Calculated properties

| formula | space group | functional | γ_surf [J/m^2] |
|---|---|---|---|
| tetragonal LaMg₈ (110) surface | #139 | r²SCAN | 0.81 |
| monoclinic Co₇Ge₂ (001) surface | #12 | r²SCAN | 1.02 |
| rhombohedral BaCN₂ (112̄6) surface | #166 | r2SCAN+rVV10 | 0.33 |
| rhombohedral GeLa₂S (101̄7) surface | #166 | r2SCAN+rVV10 | 0.97 |